Formula; System; Functional; Remark; Result
the reaction Ir(EtCp)(chd)* → Ir(cyclo[CH2CHCHCHCHCH])(EtCp)* + H* on Ir(111) precovered with 5.0 O per nm²; 1.61 nm² cell, chd: 1,3-cyclohexadiene; RPBE//rev-vdW-DF2; "an adsorbed state may be short-lived; the reactant is unbound in this method, so this means little"; activation energy (E_a) relative to the adsorbed reactant state 0.43 eV
reaction MoO2(acac)2* → MoO(acac)2* + O* on Mo(110) precovered with 1.7 acac per nm²; 1.75 nm² cell, acac: acetylacetonate; RPBE//rev-vdW-DF2; "the saddle has no imaginary mode on a rigid slab; the layer rearranges into a higher form than its reference, and a lower one may exist; the search may have missed a lower arrangement of the layer"; "activation energy (E_a) relative to the adsorbed reactant state 1.12 eV; transition-state level on the energy profile, with the gas-phase reactant as zero -0.08 eV; transition-state destabilisation relative to the clean surface, both energies referenced to the gas (positive = less stable) 2.20 eV"
reaction Al(CH3CH(CH2)CH3)3* → Al(CH3CH(CH2)CH3)2* + CH3CH(CH2)CH3* on Al/Ni-terminated NiAl(110) precovered with 3.0 (EtCp) per nm²; 1.64 nm² of surface per periodic cell; RPBE//rev-vdW-DF2; "only an estimate, as no saddle converged; the reactant is unbound in this method, so this means little"; activation energy (E_a) relative to the adsorbed reactant state 3.61 eV
surface reaction Ti(CH₃)Cl₃(a) → TiCl₃(a) + CH₃(a) on Al-terminated Al₃Ti(110) with H preadsorbed at 17.1 atoms nm⁻²; 1.4 nm² of surface per periodic cell; optB88-vdW//rev-vdW-DF2; "the same calculation in rev-vdW-DF2 missed its lab check on clean surfaces' barriers; the saddle has no imaginary mode on a rigid slab; the layer rearranges into a higher form than its reference, and a lower one may exist; the search may have missed a lower arrangement of the layer"; activation energy (E_a) relative to the adsorbed reactant state 0.20 eV
the reaction NiCl2* → NiCl* + Cl* on Ni/Si-terminated NiSi(111) precovered with 3.5 N(CH3)2 per nm²; 1.16 nm² cell; r2SCAN+rVV10//rev-vdW-DF2; "the same calculation in rev-vdW-DF2 missed its lab check on clean surfaces' barriers; the layer rearranges into a higher form than its reference, and a lower one may exist; it may split as it lands"; activation energy (E_a) relative to the adsorbed reactant state 0.59 eV
the reaction SiBr* → Br* + Si* on Si-terminated ZrSi2(021) (axes c < a < b); -; rev-vdW-DF2; this method missed its lab check; activation energy (E_a) relative to the adsorbed reactant state 0.48 eV
NH₃(ad) → NH₂(ad) + H(ad) on Cp/Rh(211) (Cp precoverage 1.7 × 10¹⁴ cm⁻²); 1.78 nm² of surface per periodic cell; RPBE//rev-vdW-DF2; the search may have missed a lower arrangement of the layer; "activation energy (E_a) relative to the adsorbed reactant state 0.91 eV; reverse activation barrier from the separately adsorbed products 1.31 eV"
the reaction C2H2* → 2 CH* on Si/Ti-terminated C54-TiSi2(131) (axes a < b < c); -; RPBE//rev-vdW-DF2; -; "activation energy (E_a) relative to the adsorbed reactant state 1.25 eV; transition-state level on the energy profile, with the gas-phase reactant as zero -1.00 eV"
reaction Co(iPr-amd)2* → Co(CH3CH(CH3)NC(CH3)NC(CH3)CH3)(iPr-amd)* + H* on Co/Si-terminated CoSi(100) precovered with 0.6 iPr-amd per nm²; 1.56 nm² cell, iPr-amd: N,N'-diisopropylacetamidinate; RPBE//rev-vdW-DF2; "an adsorbed state may be short-lived; DFT didn't follow the whole path; may be bound too weakly, as this method favours another spin; the reactant is unbound in this method, so this means little"; activation energy (E_a) relative to the adsorbed reactant state 1.76 eV
CCOH* → CCO* + H* on Al/Cu-terminated η2-CuAl(001) (axes b < c < a); -; r2SCAN+rVV10//rev-vdW-DF2; the same calculation in rev-vdW-DF2 missed its lab check; activation energy (E_a) relative to the adsorbed reactant state 0.77 eV
the reaction HfCp(NH)Cl* → HfCp(NH)* + Cl* on Hf/N-terminated HfN(100); -; optB88-vdW//rev-vdW-DF2; the same calculation in rev-vdW-DF2 missed its lab check; activation energy (E_a) relative to the adsorbed reactant state 0.71 eV
reaction Ru(C6H6)(tmm)* → Ru(tmm)* + C6H6* on Ru(0001) precovered with 10.1 H per nm²; 1.59 nm² cell, tmm: trimethylenemethane; r2SCAN+rVV10//rev-vdW-DF2; "the same calculation in rev-vdW-DF2 missed its lab check on clean surfaces' barriers; the search may have missed a lower arrangement of the layer; DFT didn't follow the whole path"; activation energy (E_a) relative to the adsorbed reactant state 1.07 eV
reaction (EtCp)* → cyclo[C(CH2CH2)CHCHCHCH]* + H* on Al/Ru-terminated RuAl(110); -; rev-vdW-DF2; this method missed its lab check; activation energy (E_a) relative to the adsorbed reactant state 0.50 eV
elementary step CO₂* → CO* + O* on CoAl(110) (Al/Co termination) precovered with 6.6 CO nm⁻²; 0.91 nm² of surface per periodic cell; RPBE//rev-vdW-DF2; "the layer rearranges into a higher form than its reference, and a lower one may exist; the reactant is unbound in this method, so this means little"; activation energy (E_a) relative to the adsorbed reactant state 0.25 eV
the reaction CH2CHCH2* → CH2CCH2* + H* on Si-terminated NiSi2(111) precovered with 2.6 Si per nm²; 1.15 nm² cell; r2SCAN+rVV10//rev-vdW-DF2; "the same calculation in rev-vdW-DF2 missed its lab check on clean surfaces' barriers; the surface itself rearranges"; "activation energy (E_a) relative to the adsorbed reactant state 1.52 eV; reverse activation barrier from the separately adsorbed products 1.68 eV; transition-state destabilisation relative to the clean surface, both energies referenced to the gas (positive = less stable) 0.30 eV"
reaction SiH* → H* + Si* on Si-terminated Mo3Si(110) precovered with 4.4 Cl per nm²; 1.35 nm² of surface per periodic cell; RPBE//rev-vdW-DF2; -; "activation energy (E_a) relative to the adsorbed reactant state 0.50 eV; reverse activation barrier from the separately adsorbed products 0.27 eV"
Cu(hfac)(cod)(ads) → Cu(cyclo[CH₂CH₂CHCHCH₂CHCHCH])(hfac)(ads) + H(ads) on Al-terminated θ-CuAl₂(001) bearing 1.6 CH₃CH(CH₂)CH₃ per square nanometre; 1.83 nm² cell, cod: 1,5-cyclooctadiene, hfac: hexafluoroacetylacetonate; r2SCAN+rVV10//rev-vdW-DF2; "the same calculation in rev-vdW-DF2 missed its lab check on clean surfaces' barriers; the surface itself rearranges; an adsorbed state may be short-lived; it may split as it lands; the layer has a lower arrangement that the search missed"; activation energy (E_a) relative to the adsorbed reactant state 1.76 eV
CH₂OH* → CHOH* + H* on the Al-terminated Ni₂Al₃(10-11) surface; -; r2SCAN+rVV10//rev-vdW-DF2; the same calculation in rev-vdW-DF2 missed its lab check; activation energy (E_a) relative to the adsorbed reactant state 1.83 eV
SiH₃CH₃* → SiH₂CH₃* + H* on Cl-precovered, Si-terminated TaSi₂(10-12) (9.2 Cl/nm²); 1.53 nm² of surface per periodic cell; RPBE//rev-vdW-DF2; "the surface itself rearranges; the layer has a lower arrangement that the search missed; the layer rearranges into a higher form than its reference, and a lower one may exist; may include a further rebuilding of the surface; the layer is metastable; the reactant is unbound in this method, so this means little"; activation energy (E_a) relative to the adsorbed reactant state 1.85 eV
SiHCl₃* → SiHCl₂* + Cl* on the Ni-terminated (100) surface of δ-Ni₂Si (b < a < c setting) with 5.7 CO/nm² preadsorbed; 1.05 nm² of surface per periodic cell; rev-vdW-DF2; "this method missed its lab check on clean surfaces' barriers; the layer rearranges into a higher form than its reference, and a lower one may exist; it may split as it lands; the saddle has no imaginary mode on a rigid slab; the barrier may be too low, as DFT didn't follow the whole path"; activation energy (E_a) relative to the adsorbed reactant state 0.47 eV
the reaction SiI3* → SiI2* + I* on Si-terminated HfSi(210) (axes b < c < a); -; optB88-vdW//rev-vdW-DF2; "the same calculation in rev-vdW-DF2 missed its lab check; an adsorbate has partly split; further bonds break past the saddle"; activation energy (E_a) relative to the adsorbed reactant state 0.01 eV
the reaction SiCl2N(CH3)2* → SiClN(CH3)2* + Cl* on Co/Si-terminated CoSi2(110); -; r2SCAN+rVV10//rev-vdW-DF2; the same calculation in rev-vdW-DF2 missed its lab check; activation energy (E_a) relative to the adsorbed reactant state 0.38 eV
loss of one H atom from adsorbed OC(O)CHC(O)O to the Pt(111) surface, leaving OC(O)CC(O)O* and H*; -; optB88-vdW//rev-vdW-DF2; the same calculation in rev-vdW-DF2 missed its lab check; activation energy (E_a) relative to the adsorbed reactant state 0.86 eV
CH₃CCH₂* → CH₂CCH₂* + H* on the Mo/Si-terminated (110) surface of tetragonal MoSi₂; -; rev-vdW-DF2; this method missed its lab check; activation energy (E_a) relative to the adsorbed reactant state 0.25 eV
the reaction Zr(Cp)* → Zr* + (Cp)* on Al-terminated D023-ZrAl3(110); -; r2SCAN+rVV10//rev-vdW-DF2; the same calculation in rev-vdW-DF2 missed its lab check; activation energy (E_a) relative to the adsorbed reactant state 2.71 eV